Computed values

GAM run on PbSn₂SSeTe (I4mm) finished: electron band mass = 0.40 m₀
HSE06 run on MgCu₂Sr₂O₂Se₂ (I4/mmm) finished: electron band mass = 0.22 m₀
PBEsol run on PbTiZn₂O₆ (R3) finished: electron band mass = 0.38 m₀
vdW-DF2 run on ordered K₀.₅Rb₀.₅HF₂ (I422) finished: electron band mass = 0.54 m₀
TPSS run on HgLi₂SiSSe₃ (Cm) finished: electron band mass = 0.20 m₀
vdW-DF2 run on Ag₂CaSe₂ (P-3m1) finished: electron band mass = 0.08 m₀
PBEsol run on ZnSc₂O₄ (R3m) finished: electron band mass = 0.80 m₀
PBEsol run on Al₃PAs₂ (I-4m2) (remark: doubtful) finished: electron band mass = 0.32 m₀
HSE06 run on ZrAg₂F₆ (P-31m) finished: electron band mass = 0.65 m₀
HISS run on PdKCsI₄ (Pmmm) finished: electron band mass = 0.69 m₀
MGGAC run on ZnCd₂BeS₄ (R3m) finished: electron band mass = 0.26 m₀
r2SCAN run on NiZn₅O₆ (C2/m) finished: electron band mass = 0.24 m₀
PBEsol run on SrTiF6 (R-3m) finished: electron band mass = 4.47 m₀
r2SCAN run on PdRbCsCl₄ (Pmmm) (remark: doubtful) finished: electron band mass = 1.45 m₀
LDA run on Ca₄P₂HI (R-3m) finished: electron band mass = 0.59 m₀
r2SCAN run on BiBaO₂I (I4mm) finished: electron band mass = 0.62 m₀
r²SCAN+rVV10 run on ordered GaGeTe₀.₇₅S₀.₂₅ (Pm) finished: electron band mass = 0.16 m₀
MVS run on Ag2ZnGeS2Se2 (Fmm2) finished: electron band mass = 0.20 m₀
rMS-RPBEl run on AuCs₂Sb (Cmcm) finished: electron band mass = 0.55 m₀
GLLB-SC run on PtSnZrS₆ (P3m1) finished: electron band mass = 0.60 m₀
r2SCAN run on ordered NaBeAs₀.₅P₀.₅ (C2/m) finished: electron band mass = 0.56 m₀
HISS run on Mg2SnPbS2Se2 (Cm) finished: electron band mass = 0.30 m₀
rSCAN run on AgLaCaSe₃ (P2₁/m) finished: electron band mass = 0.49 m₀
mTASK run on BiCdS₂I (C2/m) finished: electron band mass = 0.43 m₀